- Fe6OF11 (space group Amm2): r2SCAN+U shifted to the HSE06 gap refractive index along the a axis at 589 nm 1.79, refractive index for 589 nm light polarised parallel to the b-axis 1.64, refractive index n_c at 589 nm 1.70